Calculated properties

Q: What does HSE06 hybrid DFT give for the N–O complex (NAs–OAs) in cubic GaAs (charge 0, spin 1/2, about Cs symmetry, nucleus: As with 4 Ga at 2.44 to 2.55 Å, 2.55 Å from the atom with the most spin, mean of 2 alike) (remark: this charge is never the stable one; the isotropic part lacks core polarization; in a test radical the isotropic part was over 25% off the all-electron value)?
A: The smallest-magnitude principal value of the ⁷⁵As hyperfine tensor is 135 MHz, the ⁷⁵As principal hyperfine coupling constant of intermediate magnitude is 140 MHz and the ⁷⁵As hyperfine principal component A$_{zz}$ (largest in magnitude) is 206 MHz.